Compound	Case	Theory	Remark	Log10 of the rate constant of the reaction from the adsorbed state in s⁻¹ (250 °C)
amorphous Si3N4 with 4.3 NH2 and 4.3 NH per nm²	reaction [C2H3O2]* + Ru(dmbd)(CO)3 → [C2H3O2]Ru(dmbd)(CO)2* + CO (Ru(dmbd)(CO)3 = tricarbonyl(2,3-dimethylbutadiene)ruthenium) at a full inhibitor layer of acetic acid (bound by AcOH + NH2* → C2H3O2* + NH3; 4.3 per nm²), less one molecule per cell,, 1.16 nm² cell, gas at 10 Pa	transition-state theory on HSE06-D3(BJ)//r2SCAN+rVV10	not checked against measurements; an unconfirmed saddle; its edge-sharing tetrahedra may be unusually reactive; one patch of a glass that a learned potential made; the slab has a lower form; with estimated vibrations	-7.2